r2SCAN predicts that a-Ti60Ta20Zr20 (remark: a learned potential made the glass; some cells are partly ordered; this method failed its lab check) has a κ_total(100 K) of 2.00 W/m-K, a κ_total(150 K) of 2.84 W/m-K, a κ_total(200 K) of 3.63 W/m-K, a κ_total(250 K) of 4.41 W/m-K, a κ_total(400 K) of 6.73 W/m-K and a κ_total(500 K) of 8.28 W/m-K.
r2SCAN predicts that a-Zr64Si36 (at.%) (remark: a learned potential made the glass; this method failed its lab check) has a κ_total(100 K) of 1.55 W/m-K, a κ_total(150 K) of 2.18 W/m-K, a κ_total(200 K) of 2.77 W/m-K, a κ_total(250 K) of 3.36 W/m-K, a κ_total(400 K) of 5.14 W/m-K and a κ_total(500 K) of 6.35 W/m-K.
r2SCAN predicts that non-crystalline Cu68N32 (at.%) (remark: a learned potential made the glass; this method failed its lab check) has a κ_total(600 K) of 3.98 W/m-K.
r2SCAN predicts that a-W67Si33 (at.%) (remark: a learned potential made the glass; this method failed its lab check) has a κ_total(100 K) of 1.73 W/m-K, a κ_total(150 K) of 2.46 W/m-K, a κ_total(200 K) of 3.16 W/m-K, a κ_total(250 K) of 3.86 W/m-K, a κ_total(400 K) of 6.01 W/m-K and a κ_total(500 K) of 7.48 W/m-K.
r2SCAN gives a-Ta62Cu23Ir8Pt7 (at.%) (remark: a learned potential made the glass; some cells are partly ordered; this method failed its lab check) a κ_total(100 K) of 1.95 W/m-K, a κ_total(150 K) of 2.75 W/m-K, a κ_total(200 K) of 3.52 W/m-K, a κ_total(250 K) of 4.29 W/m-K, a κ_total(400 K) of 6.58 W/m-K and a κ_total(500 K) of 8.14 W/m-K.
r2SCAN gives non-crystalline Ni55Si14N31 (at.%) (remark: a learned potential made the glass; this method failed its lab check) a κ_total(600 K) of 6.39 W/m-K.
r2SCAN gives a-Ta51Ni49 (at.%) (remark: a learned potential made the glass; this method failed its lab check) a κ_total(100 K) of 2.02 W/m-K, a κ_total(150 K) of 2.86 W/m-K, a κ_total(200 K) of 3.66 W/m-K, a κ_total(250 K) of 4.45 W/m-K, a κ_total(400 K) of 6.81 W/m-K and a κ_total(500 K) of 8.40 W/m-K.
r2SCAN predicts that a-Zr63Ti24Al13 (at.%) (remark: a learned potential made the glass; this method failed its lab check) has a κ_total(100 K) of 1.97 W/m-K, a κ_total(150 K) of 2.79 W/m-K, a κ_total(200 K) of 3.59 W/m-K, a κ_total(250 K) of 4.38 W/m-K, a κ_total(400 K) of 6.75 W/m-K and a κ_total(500 K) of 8.33 W/m-K.
r2SCAN predicts that a-Ti53Cu15Si32 (at.%) (remark: a learned potential made the glass; this method failed its lab check) has a κ_total(100 K) of 1.61 W/m-K, a κ_total(150 K) of 2.32 W/m-K, a κ_total(200 K) of 2.96 W/m-K, a κ_total(250 K) of 3.58 W/m-K, a κ_total(400 K) of 5.43 W/m-K and a κ_total(500 K) of 6.66 W/m-K.
r2SCAN gives a-Ca70Ti20La10 (remark: a learned potential made the glass; the alloy has partly unmixed; some cells are partly ordered; this method failed its lab check) a κ_total(600 K) of 10.9 W/m-K.
r2SCAN predicts that a-Ni40Pd40P20 (remark: a learned potential made the glass; this method failed its lab check) has a κ_total(100 K) of 2.48 W/m-K, a κ_total(150 K) of 3.54 W/m-K, a κ_total(200 K) of 4.55 W/m-K, a κ_total(250 K) of 5.55 W/m-K, a κ_total(400 K) of 8.54 W/m-K and a κ_total(500 K) of 10.5 W/m-K.
r2SCAN predicts that non-crystalline Ni50Ti28N22 (at.%) (remark: a learned potential made the glass; the alloy has partly unmixed; some cells are partly ordered; this method failed its lab check) has a κ_total(600 K) of 8.16 W/m-K.
r2SCAN predicts that non-crystalline Ni50B40Ta10 (remark: a learned potential made the glass; this method failed its lab check) has a κ_total(600 K) of 8.78 W/m-K.
r2SCAN predicts that non-crystalline W55Mo40N5 (at.%) (remark: a learned potential made the glass; some cells are partly ordered; this method failed its lab check) has a κ_total(600 K) of 12.0 W/m-K.
r2SCAN gives a-Ni54Zr19Si27 (at.%) (remark: a learned potential made the glass; this method failed its lab check) a κ_total(100 K) of 1.67 W/m-K, a κ_total(150 K) of 2.36 W/m-K, a κ_total(200 K) of 3.00 W/m-K, a κ_total(250 K) of 3.63 W/m-K, a κ_total(400 K) of 5.53 W/m-K and a κ_total(500 K) of 6.81 W/m-K.
r2SCAN gives a-Ti56Ta18Zr12Si14 (at.%) (remark: a learned potential made the glass; some cells are partly ordered; this method failed its lab check) a κ_total(600 K) of 9.04 W/m-K.